DFT (PBE) gives SnPbGeSiO8 (P2) a ΔH_mix relative to SnGe2SiO8 (P2) and SnPb2SiO8 (P2) of 53.67 meV atom⁻¹.